First-principles data

Formula, Space group, System, Theory, Remark, Result
intermetallic VRh₆Zn₅, "Cmmm, No. 65", (0 1 0) face, the study of adsorption in HSE06 (starting from r2SCAN's structures), -, hydrogen adsorption energy calculated with the HSE06 hybrid functional -0.63 eV; CO adsorption energy (HSE06) -1.88 eV; atomic hydrogen adsorption energy minus CO adsorption energy with the HSE06 hybrid functional 1.25 eV
scandium gallium oxide (Sc₂Ga₄O₉), "C2/m, No. 12", (1 0 0) face, the study of adsorption in HSE06 (starting from r2SCAN's structures), at this coverage, hydrogen adsorption energy calculated with the HSE06 hybrid functional 1.12 eV
Ni9GeIr4Te25, P3, (0001) surface, the study of adsorption in HSE06 (starting from r2SCAN's structures), -, hydrogen adsorption energy calculated with the HSE06 hybrid functional -0.27 eV; sulfur adsorption energy calculated with the HSE06 hybrid functional -0.25 eV; hydrogen adsorption energy minus sulfur adsorption energy with the HSE06 hybrid functional -0.01 eV
TaRu3, P-6m2, (0001) surface, the study of adsorption in HSE06 (starting from r2SCAN's structures), -, hydrogen adsorption energy calculated with the HSE06 hybrid functional -0.96 eV; CO adsorption energy (HSE06) -2.11 eV; atomic hydrogen adsorption energy minus CO adsorption energy with the HSE06 hybrid functional 1.14 eV
palladium tin sulfide (Pd₃Sn₂S₂), "R3̄m, No. 166", (0001) face, the study of adsorption in HSE06 (starting from r2SCAN's structures), -, hydrogen adsorption energy calculated with the HSE06 hybrid functional 0.11 eV; CO adsorption energy (HSE06) -0.11 eV; atomic hydrogen adsorption energy minus CO adsorption energy with the HSE06 hybrid functional 0.22 eV
Rb4CrSe4, P42/nmc, "(110) surface, slab: large", the study of adsorption in HSE06 (starting from r2SCAN+rVV10's structures), -, hydrogen adsorption energy calculated with the HSE06 hybrid functional 0.02 eV
lanthanum nickel hafnium oxide (La₂NiHfO₆), "P2₁/c, No. 14", (0 1 0) face, the study of adsorption in HSE06 (starting from r2SCAN's structures), -, hydrogen adsorption energy calculated with the HSE06 hybrid functional -0.07 eV
intermetallic TiTa₂Ru₈Al₇, "Cmmm, No. 65", (0 1 0) face, the study of adsorption in HSE06 (starting from r2SCAN's structures), -, hydrogen adsorption energy calculated with the HSE06 hybrid functional -0.18 eV; CO adsorption energy (HSE06) -0.53 eV; atomic hydrogen adsorption energy minus CO adsorption energy with the HSE06 hybrid functional 0.35 eV
Cu1 Ge4 P2 Pd1 S2 Zr4, "P4̄m2, No. 115", (0 0 1) face, the study of adsorption in HSE06 (starting from r2SCAN's structures), -, hydrogen adsorption energy calculated with the HSE06 hybrid functional 0.95 eV; CO adsorption energy (HSE06) -0.40 eV; atomic hydrogen adsorption energy minus CO adsorption energy with the HSE06 hybrid functional 1.35 eV
C4 N2 Sc1 Ti5, "P3̄m1, No. 164", (101̄4) face, the study of adsorption in HSE06 (starting from r2SCAN's structures), -, hydrogen adsorption energy calculated with the HSE06 hybrid functional -0.53 eV; chlorine adsorption energy calculated with the HSE06 hybrid functional -1.41 eV; hydrogen adsorption energy minus chlorine adsorption energy with the HSE06 hybrid functional 0.88 eV
Ni10Ir5OsTe32, C2, (001) surface, the study of adsorption in HSE06 (starting from r2SCAN's structures), -, hydrogen adsorption energy calculated with the HSE06 hybrid functional -0.48 eV; sulfur adsorption energy calculated with the HSE06 hybrid functional 0.39 eV; hydrogen adsorption energy minus sulfur adsorption energy with the HSE06 hybrid functional -0.87 eV
W6TeI10, R32, (01-12) surface, the study of adsorption in HSE06 (starting from r2SCAN+rVV10's structures), -, hydrogen adsorption energy calculated with the HSE06 hybrid functional -0.10 eV
zirconium nitride (Zr₄N), "Cmce, No. 64", (0 1 0) face, the study of adsorption in HSE06 (starting from r2SCAN's structures), -, hydrogen adsorption energy calculated with the HSE06 hybrid functional -1.14 eV; nitrogen adsorption energy calculated with the HSE06 hybrid functional -2.31 eV; hydrogen adsorption energy minus nitrogen adsorption energy with the HSE06 hybrid functional 1.18 eV
intermetallic La₂Pd₃Ga₅, "Ibam, No. 72", (1 0 1) face, the study of adsorption in HSE06 (starting from r2SCAN's structures), -, hydrogen adsorption energy calculated with the HSE06 hybrid functional -0.33 eV; CO adsorption energy (HSE06) -0.89 eV; atomic hydrogen adsorption energy minus CO adsorption energy with the HSE06 hybrid functional 0.55 eV
nickel antimonide (Ni₂Sb), "C2/m, No. 12", (1 0 0) face, the study of adsorption in HSE06 (starting from r2SCAN's structures), -, hydrogen adsorption energy calculated with the HSE06 hybrid functional 0.04 eV; CO adsorption energy (HSE06) -1.12 eV; atomic hydrogen adsorption energy minus CO adsorption energy with the HSE06 hybrid functional 1.16 eV
F2 Hf2 N3 Sc2, "R3̄m, No. 166", (0001) face, the study of adsorption in HSE06 (starting from r2SCAN's structures), -, hydrogen adsorption energy calculated with the HSE06 hybrid functional 0.58 eV
intermetallic Rh₅AgIn₆, "Pmmm, No. 47", (0 0 1) face, the study of adsorption in HSE06 (starting from r2SCAN+rVV10's structures), -, hydrogen adsorption energy calculated with the HSE06 hybrid functional -0.49 eV
molybdenum aluminum silicide (MoAlSi), "Fdd2, No. 43", (0 1 0) face, the study of adsorption in HSE06 (starting from r2SCAN's structures), -, hydrogen adsorption energy calculated with the HSE06 hybrid functional -0.54 eV; nitrogen adsorption energy calculated with the HSE06 hybrid functional -1.12 eV; hydrogen adsorption energy minus nitrogen adsorption energy with the HSE06 hybrid functional 0.58 eV
copper germanide (Cu₆Ge), "R3̄, No. 148", (0001) face, the study of adsorption in HSE06 (starting from r2SCAN's structures), -, hydrogen adsorption energy calculated with the HSE06 hybrid functional -0.47 eV; sulfur adsorption energy calculated with the HSE06 hybrid functional -1.04 eV; hydrogen adsorption energy minus sulfur adsorption energy with the HSE06 hybrid functional 0.58 eV
As2 Ga4 O9, "Pbam, No. 55", (0 1 0) face, the study of adsorption in HSE06 (starting from r2SCAN's structures), -, hydrogen adsorption energy calculated with the HSE06 hybrid functional 1.38 eV
Ge11Si6, Imm2, (100) surface, the study of adsorption in HSE06 (starting from r2SCAN's structures), at this coverage, hydrogen adsorption energy calculated with the HSE06 hybrid functional -0.03 eV
La3AlBr3, Pm-3m, (100) surface, the study of adsorption in HSE06 (starting from r2SCAN+rVV10's structures), -, hydrogen adsorption energy calculated with the HSE06 hybrid functional -0.35 eV
intermetallic Ta₈W₇Au₆, "I4/mmm, No. 139", (0 0 1) face, the study of adsorption in HSE06 (starting from r2SCAN's structures), on one of two sides that nearly tie, hydrogen adsorption energy calculated with the HSE06 hybrid functional -0.17 eV
gallium nitride (GaN), "P4₂/mnm, No. 136", "(1 0 0) face, slab: large", the study of adsorption in HSE06 (starting from r2SCAN's structures), -, hydrogen adsorption energy calculated with the HSE06 hybrid functional -0.13 eV